{"formula": "Ru₂SiGe", "sg": "P3m1", "xc": "optPBE-vdW", "ΔH_f [eV/atom]": -0.31}
{"formula": "Cd₇Se₅Te₂", "sg": "R3m", "xc": "PBEsol", "atomic volume [Å^3/atom]": 29.9}
{"formula": "Pt6PbAl", "sg": "P4/mmm", "xc": "SCAN", "ΔH_f [eV/atom]": -0.48}
{"formula": "SnIBr2", "sg": "C2/m", "case": "-2% biaxial strain in the (001) plane", "xc": "rev-vdW-DF2", "total energy per atom referenced to zero strain [meV per atom]": 2.552, "average in-plane stress (tensile positive) [GPa]": -0.461}
{"formula": "CO₂", "sg": "Pbcn", "case": "at 0.5 GPa", "xc": "SCAN0", "calculated minimum vertical band gap [eV]": 9.429}
{"formula": "Pb₅SSe₄", "sg": "C2/m", "case": "(001)-plane biaxial strain: +2%", "xc": "PBEsol", "atomic volume [Å^3/atom]": 28.5}
{"formula": "NbFe₂Ni₅", "sg": "I4/mmm", "case": "cell parameters taken from CrFe₂Ni₅", "xc": "PBEsol", "net magnetization [μ_B/atom]": 0.76}
{"formula": "SmLuSi", "sg": "I4/mmm", "xc": "PBEsol", "atomic volume [Å^3/atom]": 25.1}
{"formula": "BaFeRhO₆", "sg": "P312", "case": "at 1.5 GPa", "xc": "PBEsol", "remark": "doubtful", "density of states within about 0.2 eV of the Fermi energy [states/eV per atom]": 0.246, "spin polarisation near the Fermi level [%]": 45.19, "highest spin moment of any atom [Bohr magnetons]": 1.757}
{"formula": "Hf₄ZrS₆Se₄", "sg": "P3m1", "case": "at 0.5 GPa", "xc": "HSE06+D3", "remark": "doubtful: the result may have an error that comes from the set-up or the analysis", "electron effective mass m* [m₀]": 0.62}
{"formula": "zircon-type LuVO4", "sg": "I41/amd", "case": "-0.5% uniaxial strain along [110]", "xc": "r2SCAN", "average lateral strain [%]": 0.206}
{"formula": "ScAgSe₂", "sg": "P3m1", "xc": "r2SCAN", "atomic volume [Å^3/atom]": 23.8}